First-principles data

[r2SCAN] WC (space group #187), sulfur diffusing interstitially, at the energy minimum S displaces one C atom and sits on its lattice site (remark: not checked against measurements; the small cell strains the saddle, raising its energy; a lower path may have been missed): diffusion barrier in the (001) plane without zero-point correction = 4.26 eV, zero-point-corrected activation energy for migration in the (001) plane = 4.24 eV